{"formula": "In2BiSbSe4", "sg": "P2/m", "case": "+1.6% biaxial strain in the (001) plane, other dimensions held", "xc": "DFT-PBEsol", "remark": "without LO-TO splitting", "highest-frequency Γ mode without LO–TO splitting [1/cm]": 131}
{"formula": "tetragonal LiNaCs2Te2", "sg": "P-4m2, #115", "xc": "PET-OMat-S (machine-learned potential)", "average volume per atom [Å³ per atom]": 39.0}